Task: estimate the PBE result for neutral carbon in an interstitial position (C_i) in TiHf3N4 [I4/mmm] (32-atom cell).
Answer: max. displacement of host atoms 0.854 angstrom